Sr3Sc(BO3)3 in R-3 by r2SCAN meta-GGA => α_h 11.4, average LO phonon energy 59 meV
RhSeF in C2/m by r²SCAN+rVV10 and r²SCAN => α_h 1.48, stabilisation energy of the hole polaron 61 meV, hole polaron effective mass 4.5 m_0, average LO phonon energy 40 meV
MgPd3O6 in Cmmm by r2SCAN meta-GGA => α_h 0.673, stabilisation energy of the hole polaron 28 meV, hole polaron effective mass 1.7 m_0, average LO phonon energy 43 meV
Sc(H2PO4)3 in R3c by r2SCAN meta-GGA => α_h 9.16, average LO phonon energy 73 meV